First-principles data

magnesium germanium nitride (P3m1, #156), [0001] axis strained uniaxially by -1.5% / r²SCAN (remark: without LO-TO splitting) / highest phonon wavenumber at q = 0 (without LO–TO splitting) 838 cm-1
InGaS2, sheet, on the lattice of InGaSe2 / GGA-PBE / ionization energy 6.11 eV
strontium cobalt phosphide SrCo$_{2}$P$_{4}$ (Fddd, #70) / GGA-PBE / net magnetization 0.00 Bohr magnetons per atom
Sn2ZnSe3 (P-3m1) / GGA-PBE / D$_{calc}$ 6.000 g/cc / mean distance to the closest neighbouring atom 2.881 Å / unit-cell parameter a 4.123 Å / cell length c 10.14 Å / avg. NN distance at the Zn site (6 neighbors) 2.767 Å